Computed values

## Pu$_{2}$Ni$_{2}$Sn (P4/mbm, no. 127), (100)-oriented surface, d$_{slab}$ = 10.6 Å
DFT-HSE06 results
remark: not the ground state
density of states N(E) averaged over approximately E$_{F}$ ± 0.2 eV: 0.384 states/eV per atom
DOS spin polarization near E$_{F}$: 27.68 %
largest on-site spin moment: 4.880 Bohr magnetons

## Ti$_{6}$C$_{3}$N$_{2}$ (C2/m, no. 12), (110)-oriented surface, d$_{slab}$ = 4.3 Å
DFT-HSE06 results
density of states N(E) averaged over approximately E$_{F}$ ± 0.2 eV: 0.371 states/eV per atom